| Crystal | Space group | Method | Largest site-resolved magnetic moment [Bohr magnetons] | Magnetic polarization J [T] | Magnitude of the spin polarisation P at the Fermi energy [%] |
|---|---|---|---|---|---|
| cubic Ba₃BiN₆ (barium bismuth nitride) | Pm3̄ | r²SCAN | 0.11 | 0.00 | 0.00 |